crystal, symmetry, case, theory, remark, result
trigonal Cd2PCl, No. 156, lattice fixed to that of Cd2AsCl, PBE, without LO-TO splitting, top zone-centre optical mode 289 cm^-1
trigonal MgZn3O4, No. 156, -, rigid-ion Morse (force field), -, atomic volume 11.7 Å³ per atom
orthorhombic TiPtSi2, No. 31, biaxially strained by +0.75% in the (001) plane, r2SCAN, -, "near-Fermi-level density of states (DOS, window half-width ≈ 0.2 eV) 0.403 states/eV per atom"
WN, Fm-3m, -, WC, doubtful: it includes the strain energy of another functional's geometry, relative energy vs. the wurtzite polymorph 325.0 meV atom⁻¹